formula & space group & case & method & remark & result \\
\hline
orthorhombic Mg1 O6 W2 & Pmn2$_1$ & lithium substituting for magnesium (Li$_{\mathrm{Mg}}$), 1 in 4 & OFR2 & - & near-Fermi-level density of states (DOS, window half-width ≈ 0.4 eV) 0.300 states/eV per atom \\
trigonal Ba3 O9 Ta1 Zr2 & P$\bar{3}$m1 & - & SCAN+rVV10 & - & near-Fermi-level density of states (DOS, window half-width ≈ 0.4 eV) 0.188 states/eV per atom \\
orthorhombic O2 Pb1 Pd1 & Imma & neutral oxygen monovacancy (V$_{\mathrm{O}}$), 32-atom cell & PBEsol & doubtful: the average over energy may be far from the value at the Fermi level itself, and can even change the other way & near-Fermi-level density of states (DOS, window half-width ≈ 0.4 eV) 0.145 states/eV per atom \\
Ru5Pt4 & I4/mmm & Fe substituting for Pt, 1 in 12 & PBEsol & - & near-Fermi-level density of states (DOS, window half-width ≈ 0.4 eV) 0.947 states/eV per atom; spin polarization P close to the Fermi level 0.32 %; net spin magnetization integrated over the cell 1.535 μ_B; maximum local spin moment 2.211 μ_B \\
hexagonal Al2 C1 Ga1 & P6$_3$/mmc & - & r²SCAN+D4 & - & near-Fermi-level density of states (DOS, window half-width ≈ 0.4 eV) 0.224 states/eV per atom \\
tetragonal Ni2 Sn1 U2 & P4/mbm & cobalt substituting for nickel (Co$_{\mathrm{Ni}}$), 12.5% Co & r2SCAN & - & near-Fermi-level density of states (DOS, window half-width ≈ 0.4 eV) 1.270 states/eV per atom; spin polarization P close to the Fermi level 37.42 %; net spin magnetization integrated over the cell 7.404 μ_B; maximum local spin moment 1.052 μ_B \\
tetragonal Mn3 Si1 & P4/mmm & germanium substituting for silicon (Ge$_{\mathrm{Si}}$), 1 in 8 & PBEsol & - & near-Fermi-level density of states (DOS, window half-width ≈ 0.4 eV) 1.154 states/eV per atom; spin polarization P close to the Fermi level 55.34 % \\
tetragonal In1 Ir2 U2 & P4/mbm & - & PBEsol & - & near-Fermi-level density of states (DOS, window half-width ≈ 0.4 eV) 2.260 states/eV per atom; spin polarization P close to the Fermi level 22.28 %; maximum local spin moment 0.420 μ_B \\
tetragonal Al5 Rh1 Y1 & P4/mmm & cadmium substituting for aluminum (Cd$_{\mathrm{Al}}$) (12-fold site), 2.5% Cd & MS1 & doubtful: the k-mesh, or the interpolation on it, may be too coarse & near-Fermi-level density of states (DOS, window half-width ≈ 0.4 eV) 0.256 states/eV per atom \\
orthorhombic Ga2 In1 Nb4 Pd8 Tl1 & Fmmm & - & optB88-vdW & - & near-Fermi-level density of states (DOS, window half-width ≈ 0.4 eV) 0.661 states/eV per atom \\
face-centered cubic Rh & - & substitutional silicon impurity (Si$_{\mathrm{Rh}}$), 1 in 27 & v2-sregTM & - & near-Fermi-level density of states (DOS, window half-width ≈ 0.4 eV) 1.317 states/eV per atom \\
hexagonal Al3 La1 Pd2 & P6/mmm & - & HLE17 & - & near-Fermi-level density of states (DOS, window half-width ≈ 0.4 eV) 0.733 states/eV per atom \\